Calculated properties

Q: What does r²SCAN+rVV10 give for Sc-substituted wurtzite ZnO (cation-site fraction 8.33%) with compensating cation vacancies (cation-site fraction 4.17%) (fully relaxed, single Zn<sub>42</sub>Sc<sub>4</sub>O<sub>48</sub> SQS)?
A: The effective coordination of Zn atoms is 4.0, the average length of bonds to Zn is 1.967 Å, the effective coordination of Sc atoms is 4.1, the average length of bonds to Sc is 2.011 Å, the effective coordination of O atoms is 3.8 and the average length of bonds to O is 1.970 Å.

Task: estimate the r²SCAN+rVV10 result for Si-doped zinc-blende ZnO (2.08% of cation sites) with 2.08% compensating cation vacancies (fully relaxed, single Zn<sub>46</sub>SiO<sub>48</sub> SQS).
Answer: effective coordination of Zn atoms 3.9, average length of bonds to Zn 1.963 Å, effective coordination of Si atoms 4.0, average length of bonds to Si 1.652 Å, effective coordination of O atoms 3.8 and average length of bonds to O 1.942 Å